Computed values

Sc₆TcTl₂ intermetallic [#189] | r2SCAN | absolute value of the spin moment μ_S at the Tc site (SOC included): 0.28 μ_B | total spin magnetic moment with spin-orbit coupling: 1.62 μB per formula unit
Ag₄BiF₁₀ (silver bismuth fluoride) [#87] | r2SCAN | absolute value of the spin moment μ_S at the Ag site (SOC included): 0.45 μ_B | total spin magnetic moment with spin-orbit coupling: 2.92 μB per formula unit
Na₂CePaTe₄ (sodium cerium protactinium telluride) [#10] | r2SCAN+rVV10 | absolute value of the spin moment μ_S at the Ce site (SOC included): 1.14 μ_B | absolute value of the spin moment μ_S at the Pa site (SOC included): 1.35 μ_B | total spin magnetic moment with spin-orbit coupling: 2.91 μB per formula unit
HfTi₂Rh intermetallic [#71] | r2SCAN | absolute value of the spin moment μ_S at the Ti site (SOC included): 0.47 μ_B
KIr(PO₄)₂ [#12] | r2SCAN | absolute value of the spin moment μ_S at the Ir site (SOC included): 0.61 μ_B
Li₂AgNpS₄ (lithium silver neptunium sulfide) [#10] | r2SCAN | absolute value of the spin moment μ_S at the Np site (SOC included): 2.44 μ_B | absolute value of the spin moment μ_S at the S site (SOC included): 0.15 μ_B | total spin magnetic moment with spin-orbit coupling: 1.90 μB per formula unit
osmium tetrabromide [#61] | r2SCAN+rVV10 | absolute value of the spin moment μ_S at the Os site (SOC included): 0.96 μ_B
Hf3Fe2Pd2As4 [Pm] | r2SCAN | absolute value of the spin moment μ_S at the Fe site (SOC included): 2.44 μ_B | total spin magnetic moment with spin-orbit coupling: 4.13 μB per formula unit